Relaxed structures from a DFT study of the aqueous cleavage of the Hf-O bond of Hf(OH)3-OY(OH)2(H2O) (a cluster model of doped or mixed HfO2) by H3PO4; 3 further explicit waters

They can include metastable forms and fragments. Learned potentials proposed many of the starting structures.

The reactants' complex (16 H, 1 Hf, 14 O, 1 P and 1 Y atoms, singlet), relaxed in B3LYP-D4 in a continuum of water:
33
pbc="F F F"
O -0.572 2.505 0.258
Y 1.547 1.52 0.381
O 2.573 2.99 -0.693
O 3.211 -0.082 0.919
O 1.068 -0.036 -1.238
Hf 0.419 -2.042 -1.134
O 1.313 -3.262 -2.419
O -1.122 -2.899 -0.264
O 1.64 -2.134 0.538
O -4.572 0.684 0.376
P -3.138 -0.062 0.11
O -3.306 -1.531 0.459
O -2.203 0.684 1.066
O -2.793 0.174 -1.362
O 0.28 0.047 1.827
O 2.086 2.494 2.497
O -1.115 -1.266 -2.584
H -1.308 1.85 0.512
H 3.018 3.716 -1.141
H 3.605 -0.05 1.803
H 2.739 -0.969 0.841
H 1.032 -4.163 -2.632
H -1.956 -2.44 0.029
H 1.673 -2.94 1.073
H -5.286 0.32 -0.171
H 0.919 0.395 -2.094
H -0.853 2.954 -0.554
H 0.583 -0.857 1.603
H -0.685 0.107 1.586
H 1.563 2.263 3.281
H 2.257 3.448 2.56
H -1.826 -0.677 -2.1
H -0.788 -0.744 -3.334

The products' complex (16 H, 1 Hf, 14 O, 1 P and 1 Y atoms, singlet), relaxed in B3LYP-D4 in a continuum of water:
33
pbc="F F F"
O -0.099 0.191 2.777
Y 0.14 1.681 0.964
O -2.224 1.527 1.161
O 1.949 0.175 0.715
O -0.615 1.169 -1.237
Hf -1.503 -2.217 -0.141
O -1.11 -2.035 1.874
O -2.561 -3.885 -0.168
O -2.704 -0.599 -0.375
O -0.807 -2.349 -2.167
P 0.706 -1.946 -1.933
O 0.964 -0.544 -2.495
O 1.684 -2.985 -2.397
O 0.609 -1.867 -0.334
O 2.935 1.026 -1.717
O 1.556 2.97 -0.468
O 0.279 3.358 2.254
H 0.717 -0.021 3.256
H -2.582 1.477 2.061
H 1.518 -0.669 0.397
H 2.537 0.439 -0.027
H -1.761 -2.401 2.491
H -2.346 -4.776 -0.478
H -3.531 -0.647 -0.876
H 3.732 0.999 -2.267
H -2.557 0.722 0.674
H -0.483 -0.696 2.474
H 2.272 0.39 -2.116
H 0.012 0.575 -1.753
H 2.144 3.597 -0.021
H 2.139 2.395 -1.03
H -1.446 0.65 -1.191
H 0.434 4.297 2.094

An intermediate (16 H, 1 Hf, 14 O, 1 P and 1 Y atoms, singlet), relaxed in B3LYP-D4 in a continuum of water:
33
pbc="F F F"
O -0.316 2.865 0.223
Y 1.596 1.497 0.443
O 2.879 2.611 -0.776
O 2.931 -0.362 1.069
O 0.666 0.04 -1.025
Hf -0.19 -1.944 -0.83
O 1.112 -2.651 -2.221
O -1.098 -3.763 -0.7
O 0.93 -2.043 0.914
O -4.187 -0.199 0.707
P -2.743 0.178 0.074
O -1.89 -1.111 0.15
O -2.213 1.245 1.016
O -2.921 0.597 -1.373
O 0.168 0.407 2.074
O 2.308 2.625 2.432
O -1.488 -1.23 -2.588
H -1.132 2.325 0.459
H 3.475 3.167 -1.285
H 2.292 -1.139 1.028
H 3.682 -0.588 0.498
H 0.948 -3.409 -2.798
H -1.931 -3.908 -0.23
H 0.92 -2.856 1.439
H -4.677 -0.855 0.183
H 0.544 0.427 -1.904
H -0.493 3.286 -0.632
H 0.276 -0.549 1.862
H -0.762 0.634 1.816
H 1.772 2.571 3.24
H 2.645 3.535 2.394
H -2.079 -0.473 -2.275
H -1.027 -0.928 -3.386

An intermediate (16 H, 1 Hf, 14 O, 1 P and 1 Y atoms, singlet), relaxed in B3LYP-D4 in a continuum of water:
33
pbc="F F F"
O -3.516 1.604 -1.571
Y -1.534 0.846 -0.506
O -0.938 -0.717 -2.136
O 0.195 2.003 -1.528
O -0.103 0.233 1.077
Hf 1.037 -1.631 1.154
O 1.509 -1.247 3.09
O 1.972 -3.446 1.215
O -0.872 -2.463 1.142
O 1.222 -1.629 -1.06
P 2.542 -0.743 -1.172
O 2.245 0.56 -1.913
O 3.691 -1.519 -1.764
O 2.739 -0.477 0.38
O 2.115 1.997 1.331
O -2.759 -0.908 0.418
O -1.896 2.792 0.79
H -4.052 0.999 -2.111
H -0.768 -0.39 -3.033
H 1.039 1.423 -1.671
H 0.49 2.813 -1.085
H 2.276 -1.625 3.542
H 2.082 -4.008 0.437
H -0.979 -3.418 1.033
H 2.481 1.146 0.98
H -0.07 -1.135 -1.812
H -4.145 2.192 -1.122
H 2.462 2.063 2.233
H 0.51 0.971 1.285
H -3.419 -1.356 -0.133
H -2.084 -1.619 0.72
H -2.282 3.594 0.402
H -1.192 3.093 1.387

An intermediate (16 H, 1 Hf, 14 O, 1 P and 1 Y atoms, singlet), relaxed in B3LYP-D4 in a continuum of water:
33
pbc="F F F"
O -1.034 2.65 1.164
Y 0.775 1.356 1.962
O 2.239 2.709 2.61
O 2.097 -0.567 2.082
O 1.183 1.335 -0.3
Hf 0.027 0.403 -1.775
O 0.877 1.327 -3.333
O -1.549 1.584 -1.165
O -1.391 -0.532 -3.26
O -0.619 -1.233 -0.474
P 0.582 -2.234 -0.785
O 0.069 -3.531 -1.384
O 1.447 -2.448 0.446
O 1.304 -1.33 -1.863
O -0.104 1.416 4.185
O -0.906 -0.353 1.969
O -1.805 -3.102 -3.18
H -1.83 2.696 1.715
H 2.818 3.23 3.175
H 3.058 -0.454 2.034
H 1.855 -1.308 1.421
H 1.28 1.027 -4.158
H -2.472 1.318 -1.282
H -1.595 -1.526 -3.247
H -1.116 -3.331 -2.483
H -1.294 -0.271 -4.188
H -1.323 2.281 0.266
H 0.37 1.799 4.94
H -0.731 0.772 4.552
H -0.866 -0.777 1.058
H -0.796 -1.074 2.607
H 2.113 1.494 -0.522
H -2.661 -3.325 -2.785

An intermediate (16 H, 1 Hf, 14 O, 1 P and 1 Y atoms, singlet), relaxed in B3LYP-D4 in a continuum of water:
33
pbc="F F F"
O -1.743 -2.028 0.252
Y -0.318 -0.92 1.738
O -0.199 -2.323 3.271
O -2.324 0.183 2.527
O -0.747 0.779 -0.082
Hf -0.247 0.375 -2.385
O 0.95 -1.418 -1.706
O -1.419 1.986 -2.699
O 0.202 0.07 -4.31
O 3.073 0.864 0.143
P 2.182 2.025 -0.507
O 1.458 1.372 -1.731
O 1.094 2.414 0.513
O 3.102 3.134 -0.913
O 0.637 1.032 2.718
O 1.649 -1.237 0.725
O -1.77 -1.023 -2.151
H -1.778 -2.995 0.212
H -0.2 -2.958 3.993
H -2.242 0.829 3.247
H -3.093 -0.365 2.752
H 1.279 -1.404 -0.726
H -1.818 2.527 -2.005
H 0.876 0.531 -4.827
H -1.659 1.097 0.015
H -0.122 1.552 0.19
H -2.663 -0.749 -2.406
H 1.404 0.898 3.296
H 0.94 1.635 1.977
H 0.527 -2.28 -1.843
H 2.222 -1.958 1.022
H 2.537 0.039 0.404
H -1.788 -1.682 -0.703

The products' complex (16 H, 1 Hf, 14 O, 1 P and 1 Y atoms, singlet), relaxed in B3LYP-D4 in a continuum of water:
33
pbc="F F F"
O -0.768 1.987 0.885
Y 1.351 1.803 1.423
O 2.114 3.6 2.201
O -2.328 -2.259 -1.308
O 2.231 -0.365 0.967
Hf -0.354 -1.202 -1.821
O -1.321 0.805 -1.362
O -1.2 -1.048 -3.642
O 0.574 -2.979 -2
O -2.042 -0.146 1.672
P -1.156 -1.474 1.546
O -0.231 -1.244 0.294
O -2.125 -2.606 1.269
O -0.297 -1.625 2.784
O 0.919 0.6 3.398
O 2.018 2.008 -0.817
O 1.325 -0.072 -2.206
H -1.441 1.442 -2.082
H 2.949 4.006 2.464
H -3.159 -1.833 -1.568
H -2.398 -2.477 -0.321
H -1.107 1.329 -0.517
H -2.107 -1.26 -3.896
H 0.615 -3.506 -2.809
H 1.42 -0.869 0.694
H 2.84 -0.42 0.214
H -1.274 2.798 1.034
H 0.442 -0.279 3.222
H 0.417 1.051 4.094
H 1.749 1.222 -1.403
H 1.783 2.815 -1.301
H -1.554 0.711 1.44
H 2.117 -0.513 -2.548

The reactants' complex (16 H, 1 Hf, 14 O, 1 P and 1 Y atoms, singlet), relaxed in B3LYP-D4 in a continuum of water:
33
pbc="F F F"
O -0.26 -1.805 0.048
Y 1.408 1.299 1.285
O -0.204 2.983 1.262
O 2.623 -0.693 1.575
O 0.903 0.713 -0.82
Hf 0.924 -1.197 -1.799
O 0.35 -2.942 -2.626
O 2.539 -1.885 -0.723
O 1.934 -0.476 -3.383
O -2.623 2.145 1.127
P -2.834 0.748 0.558
O -1.935 -0.288 1.258
O -2.769 0.665 -0.955
O -4.377 0.324 0.884
O -0.088 0.48 2.884
O -1.068 -0.4 -2.501
O 3.047 2.62 1.373
H -0.626 -2.702 0.059
H -0.093 3.729 0.653
H -1.179 2.68 1.193
H 2.639 -1.225 0.711
H -0.517 -3.272 -2.895
H 3.41 -1.932 -1.143
H 2.044 -0.934 -4.227
H 0.455 1.425 -1.301
H 2.341 -1.305 2.271
H -0.947 -1.198 0.493
H -0.888 0.158 2.346
H 0.189 -0.258 3.448
H -1.574 -0.974 -3.095
H -1.74 0.018 -1.844
H 3.506 3.128 2.054
H -4.589 0.371 1.831
